Cs3(CO3)Cl (space group No. 62), (001) surface plane | r²SCAN+rVV10 | IE (semilocal DFT) 3.86 eV | electron affinity at the semilocal level 0.66 eV
CsCuTe3 (cesium copper telluride) (space group No. 15), (010) surface plane | r²SCAN | IE (semilocal DFT) 3.67 eV | electron affinity at the semilocal level 3.14 eV